DFT results

Task: estimate the LAK on r2SCAN geometries result for an In atom (neighbours O at 2.05, 2.08, 2.09 and 2.13 Å; H at 2.33 Å; nearest metal Ga at 3.08 Å; 2.27 Å from the defect) at an O vacancy holding one H (charge 0; as H on metal; the missing O was bonded to 2 In and 1 Ga; nearest metals Ga at 1.8 Å, In at 2.3 Å, Zn at 2.9 Å, In at 3.0 Å and Ga at 3.1 Å) in amorphous InGaZnO4 of low density (4.75 g/cm³) (remark: a learned potential made the glass; this form is never the stable one in HSE06).
Answer: s-like net spin within the atom's PAW radius 0.002 electrons, spin-up minus spin-down p occupancy of the atom's PAW sphere 0.000 electrons and d-projected spin population within the atomic PAW sphere 0.000 electrons